## SSe7V4 [No. 156], spin-unpolarized
DFT (LDA) results
remark: doubtful: it includes the strain energy of another functional's geometry
energy relative to the solution obtained from ferromagnetic initial spins: -81.44 meV per V atom